Computed values

DD-RSH-CAM predicts that Pd on In's site in InAl3P4 (space group P-43m) (an ordered alloy) has a zero-phonon line energy E_ZPL for capture of an electron by the defect with charge 0 of 1.41 eV, a relaxation energy for electron capture in charge state 0 of 0.22 eV, an average phonon energy for electron capture in charge state 0 of 37 meV, a lower limit on the Huang–Rhys factor for electron capture by a center of charge 0 of 6.1, a classical barrier for electron capture by multiphonon emission at a center of charge 0 of 1.55 eV and a peak emission energy E_em for electron capture at charge 0 (if radiative) of 1.18 eV.
binary-encounter-Bethe (BEB) theory on G0W0 levels//ωB97X-D3(BJ) predicts that gaseous NiO2 (name: nickel dioxide) (remark: not checked against measurements; a ground state's spin is unsure) has a maximum total ionisation cross section by electron impact of 6.63 Å² and an electron energy at the peak of the ionisation cross section of 110 eV.
r²SCAN ΔSCF on r²SCAN+rVV10 geometries gives an In atom (bonded to 3 C, and to O of the surface) of intact adsorbed InMe3 on hydroxylated anatase TiO₂(001) surface (4.7 terminal OH/nm²) (coverage 0.78 per nm²) (remark: not checked against measurements; the real surface's full reconstruction is left out) a XPS chemical shift of In 3d5/2 referenced to In bound to 3 C in gaseous In(CH3)3 of -1.40 eV, an initial-state effect on the In 3d5/2 BE shift, referenced to In with 3 C neighbours in gas-phase trimethylindium of -0.22 eV and a ΔE_FS, final-state In 3d5/2 shift relative to In with 3 C neighbours in free In(CH3)3 of -1.18 eV.
r²SCAN+rVV10 predicts that the band of the Zn-C stretch of CH2 bonded to C and Zn (one mode per cell) at the reacting site after the step ZnEt2 → ZnEt* + Et* on bare (110)-oriented Mo (1.1 nm² cell) (remark: such values missed their lab check in r2SCAN+rVV10; the product may have lower forms) has a harmonic wavenumber of 505 cm^-1 and a harmonic frequency with H replaced by D of 463 cm^-1.
rev-vdW-DF2 predicts that the band of the antisymmetric Mo-O stretch of O bonded to La and Mo (2 modes per cell) at the reacting site after the step MoO2Cl2 → MoO2Cl* + Cl* on bare h-La₂O₃(0001) (1.2 nm² cell) (remark: not checked against measurements; the product may have lower forms) has an out-of-plane IR intensity per cell of 0.9 km/mol.
r²SCAN molecular dynamics gives the recoil ejection of AlF from the surface of (111) surface of aluminum, initially bare, with 10.9 fluorine atoms added per square nanometer (kick along the outward normal to the group AlF as a whole, which has 4 Al-F bonds to the surface and whose Al lies 1.55 Å below the highest atom, 0.83 nm² cell at 0 K, one trajectory after a recoil of 8.323 eV) a change in potential energy ΔU at t = 9.01 fs of 1.68 eV, a change in potential energy ΔU at t = 21.26 fs of 4.58 eV, a change in potential energy ΔU at t = 36.84 fs of 5.02 eV, a change in potential energy ΔU at t = 59.1 fs of 4.93 eV, a change in potential energy ΔU at t = 86.66 fs of 5.39 eV and a change in potential energy ΔU at t = 119.35 fs of 6.64 eV.
DFT-r2SCAN gives hydrogen interstitial defect in a-In-Ga-O, In/Ga = 1/2 (180-atom sample no. 7, Fermi level at the conduction band minimum, against ½H2) (remark: a learned potential made the glass; the activation energy is too high, to judge by measurements) a sum of the lowest formation energy and the long-range migration barrier, charge +1 of 0.23 eV.
LAK on r²SCAN geometries predicts that an O atom (bonded to 2 In and 1 Ga; 1.64 Å from the defect) at interstitial H (charge +1; as a hydroxyl; nearest metals Ga at 2.3 Å, In at 2.4 Å, Ga at 2.6 Å, In at 3.0 Å and In at 3.4 Å) in In-Ga-O in the amorphous phase (In:Ga at. ratio 2:1) (remark: such values missed their lab check; a learned potential made the glass; the sign means little, as η is near 1) has a C_Q (e²qQ/h) of ¹⁷O of 2.30 MHz.
DFT-r2SCAN predicts that a vacancy–Na defect pair (V_F–Na_Ca) in α-calcium fluoride (in its lowest form at each charge) (remark: the supercell may bias an open shell's anisotropy; not checked against measurements) has an elastic dipole P at charge -1, Fermi level at the valence band maximum, with P_ij = P δ_ij (positive for expansion of the host) of 2.7 eV.
binary-encounter-Bethe (BEB) theory on G0W0 levels//ωB97X-D3(BJ) predicts that gaseous GaMe2(StBu) (name: (tert-butanethiolato)dimethylgallium) (remark: this method missed its lab check) has a maximum total ionisation cross section by electron impact of 25.7 Å².
G0W0@ωB97X-D3(BJ)//ωB97X-D3(BJ) predicts that gaseous Ru(dmpd) (name: (2,4-dimethylpentadienyl)ruthenium) (remark: not checked against measurements) has an E_B of occupied level 7 (numbered from the HOMO, degenerate levels grouped) of 8.8 eV, an E_B of occupied level 8 (numbered from the HOMO, degenerate levels grouped) of 9.1 eV, an E_B of occupied level 9 (numbered from the HOMO, degenerate levels grouped) of 9.5 eV, an E_B of occupied level 10 (numbered from the HOMO, degenerate levels grouped) of 9.7 eV, an E_B of occupied level 11 (numbered from the HOMO, degenerate levels grouped) of 11.0 eV and an E_B of occupied level 12 (numbered from the HOMO, degenerate levels grouped) of 12.0 eV.
ωB97M-V without VV10//ωB97X-D3(BJ) gives gaseous SbCl3(thf) (name: trichloro(tetrahydrofuran)antimony) (remark: not checked against measurements) a rotationally averaged electronic polarisability in the static limit of 20.2 Å^3.
DFT-HSE06 predicts that S on O's site next to interstitial H in alpha-quartz SiO2 (space group P3221) (charge 0, spin 1/2, about C1 symmetry, nucleus: O with 2 Si at 1.61 Å, 2.45 Å from the atom with the most spin) (remark: this charge is never the stable one) has an atomic p spin population ρ_p (PAW sphere) of 0.009 electrons.
r²SCAN+rVV10 predicts that perovskite BaZrO₃ with 2 Ga substituting for Zr and 1 O vacancy per 8 formula units (lowest arrangement found, stress-free, space group Amm2) (remark: not checked against measurements; its symmetry isn't settled) has an O contribution to the valence band maximum of 0.99.
PBEsol on HSE06 geometries gives a Zr–Zr defect pair (Zr_Al–Zr_Al) in α-alumina (charge -1, spin 1/2, about Ci symmetry, nucleus: Al with 6 O at 1.83 to 2.11 Å, 2.77 Å from the atom with the most spin, mean of 2 alike) (remark: the isotropic part lacks core polarization) an isotropic component of the aluminum-27 hyperfine interaction of 5.96 MHz and a ²⁷Al anisotropic hyperfine constant b (A∥ = a + 2b) of 0.74 MHz.
PBEsol on r²SCAN geometries predicts that vacancy-mediated Sb diffusion in Os (osmium) (space group P6₃/mmc, no. 194) (on Os's site, paired with a vacancy of Os) (remark: the same calculation in r2SCAN missed its lab check on differences between solutes) has an intrinsic diffusion activation energy (equilibrium vacancies) of 6.01 eV and an activation energy of diffusion at a fixed vacancy concentration of 2.53 eV.
DFT-r2SCAN gives an O atom (neighbours Ga at 1.78 Å (which has 4 O), Ga at 1.81 Å (4 O); 3.04 Å from the defect) at an O vacancy with one H 2.5 Å away (charge -1; as H on metal; the missing O was bonded to 3 Ga; the metals nearest to the vacant site are Ga at 1.1 Å, Ga at 1.6 Å, Ga at 2.5 Å, Ga at 3.1 Å and Ga at 3.4 Å) in amorphous Ga₂O₃ (remark: such values missed their lab check; a learned potential made the glass; metals trap two of the electrons; the sign means little, as η is near 1) a C_Q (e²qQ/h) of ¹⁷O of 5.29 MHz and an asymmetry parameter of the nuclear quadrupole interaction of 0.94.
DD-r²SCAN predicts that a N–Li defect pair (N_O–Li_Zn) in InGaZnO₄ (IGZO) (space group P2/m, no. 10) (with its cations ordered, on the O site with 2 Ga + 2 Zn neighbours at a mean 2.03 Å, net spin 2 μB at charge +2 and 1 μB at charge +1, in a metastable form at charge +1) (remark: one charge is never the lowest (negative U); one vibration describes it poorly; such values missed their lab check) has an electron–phonon coupling strength (Huang–Rhys factor) in charge state +2, from the geometry of charge state +1 of 67, an effective mode energy in charge state +2, one-dimensional +2/+1 configuration coordinate of 21 meV, an electron–phonon coupling strength (Huang–Rhys factor) in charge state +1, from the geometry of charge state +2 of 49, an effective mode energy in charge state +1, one-dimensional +2/+1 configuration coordinate of 30 meV and a free-to-bound emission linewidth at 0 K (electron capture in charge state +2) of 0.45 eV.
r²SCAN with a full core hole predicts that an O atom (neighbours Zn at 2.03 Å (which has 4 O), Zn at 2.08 Å (4 O), In at 2.09 Å (5 O), In at 2.17 Å (5 O); 3.36 Å from the defect) at an O vacancy (charge +2; the missing O was bonded to 3 In; nearest metals In at 2.0 Å, In at 2.3 Å, Zn at 3.3 Å, In at 3.3 Å and In at 3.6 Å) in In-Zn-O in the amorphous phase (In:Zn at. ratio 2:1) (1 eV broadening, energy scale calibrated to ZnO's measured peak) (remark: such values missed their lab check; a learned potential made the glass; the structure isn't a minimum in HSE06; includes a lasting rearrangement of the glass) has an O K-edge XANES peak energy (peak 5 of 5) of 546.2 eV.
r²SCAN on HSE06 geometries predicts that Ti on Hf's site next to a vacancy of Si in HfSiO4 (space group I41/amd) (charge -1, spin 1/2, about C2v symmetry, nucleus: O with 1 O at 1.31 Å and 2 Hf at 2.14 to 2.81 Å, with the most spin, mean of 2 alike) (remark: the sign means little, as η is near 1) has a ¹⁷O quadrupole coupling constant of -14.1 MHz.
rev-vdW-DF2//r²SCAN+rVV10 predicts that the etch step *NbF + *F → NbF2(g) (the Nb is an adatom, and takes F from the terrace) on Nb(110) with 3.3 F per nm² on its terrace (1.23 nm² cell) (remark: not checked against measurements; a higher saddle may lie on the way) has an activation barrier of 0.33 eV and a reverse barrier height referenced to the adsorbed products of 0.76 eV.
RPBE at r²SCAN's lattice gives B on Mg's site next to Ti on Mg's site in MgO (space group Fm-3m) (charge +1, C1 symmetry, local vibrational mode: the 3rd highest of 4, mostly of atoms other than the defect's B) (remark: its lab check passed, but had no case like this) a harmonic wavenumber of 811 cm^-1.
RPBE on rescaled r²SCAN geometries predicts that a free-standing 1.18 nm diameter [2-1-10] nanowire of TaSi₂ (tantalum disilicide) (space group P6₂22, no. 180) (36 atoms per repeat, as Ta12Si24, 300 K, current along the wire) (remark: not checked against measurements; partly reconstructed from the ideal cut) has a ballistic conductance G with a rigid -0.2 eV shift of the Fermi level of 3.47 G₀, a ballistic conductance G with a rigid -0.1 eV shift of the Fermi level of 3.48 G₀, a ballistic conductance G with a rigid +0.1 eV shift of the Fermi level of 2.21 G₀ and a ballistic conductance G with a rigid +0.2 eV shift of the Fermi level of 2.22 G₀.
r²SCAN+rVV10 predicts that tetragonal SrTiO₃(001) with TiO₂ termination, initially bare, after uptake of 0.8 HF/nm² (1.21 nm² cell) (remark: from a provisional projection) has an initial mean ICOHP of intact Ti–O backbonds, surface Ti later bonded to 1 added F of -4.84 eV and a post-modification mean ICOHP of surviving back bonds to O at surface Ti bonded to 1 added F of -3.85 eV.